First-principles data

With r2SCAN with a full core hole, we obtain for an O atom (neighbours Ga at 1.85 Å (which has 4 O), Zn at 1.94 Å (5 O), In at 2.13 Å (6 O)) in reduced-density amorphous InGaZnO4 (ρ = 5.53 g cm⁻³) (no defects, quench #1, broadening = 1 eV, energy calibrated to expt. ZnO peak) (remark: not checked against measurements; a learned potential made the glass) a peak cross-section of the O K-edge absorption (1st of 2 peaks) of 0.89 Mb and a peak cross-section of the O K-edge absorption (2nd of 2 peaks) of 0.86 Mb.
Calculations on an O atom (neighbours Zn at 1.92 Å (which has 4 O), Zn at 2.01 Å (4 O), Zn at 2.04 Å (4 O), In at 2.09 Å (6 O)) in a-In-Zn-O (cation ratio In:Zn = 1:3) (no defects, quench #3, broadening = 1 eV, energy calibrated to expt. ZnO peak) with r2SCAN with half a core hole (remark: not checked against measurements; a learned potential made the glass) yield a peak cross-section of the O K-edge absorption (1st of 4 peaks) of 0.81 Mb, a peak cross-section of the O K-edge absorption (2nd of 4 peaks) of 0.96 Mb, a peak cross-section of the O K-edge absorption (3rd of 4 peaks) of 0.92 Mb and a peak cross-section of the O K-edge absorption (4th of 4 peaks) of 0.80 Mb.